Calculated properties

With HSE06, we obtain for an O vacancy with added NH near the interface of amorphous Al2O3 on amorphous InGaZnO4 (0.6 Å into the amorphous Al2O3 from interface 1) (remark: one site in one model; shallow levels aren't counted; the passivant doesn't stay bonded at the defect) a stable charge with the Fermi level at the VBM of amorphous InGaZnO4 of 2 e and a stable charge with the Fermi level at the CBM of amorphous InGaZnO4 of 0.00 e.

Calculations on an O vacancy near the interface of amorphous SiO2 on amorphous InGaZnO4 (model 2) (6.6 Å into the amorphous InGaZnO4 from interface 1) with HSE06 (remark: one site in one model; shallow levels aren't counted; a nearby site is lower; a lower state of another sort isn't counted; a lower structure may be missing) yield a stable charge with the Fermi level at the VBM of amorphous InGaZnO4 of 2 e and a stable charge with the Fermi level at the CBM of amorphous InGaZnO4 of 0.00 e.